{"compound": "Ga2S2Te", "space_group": "I4_1md, no. 109", "system": "Sb replacing S (SbS), site fraction 1/12", "method": "HSE", "remark": "doubtful: a missing or small moment may come from starting with too little spin, or none", "calculated largest E_g near the Fermi energy [eV]": 1.982, "total spin moment m_s of the cell [μB]": 0.000, "largest atomic spin magnetic moment [μB]": 0.000}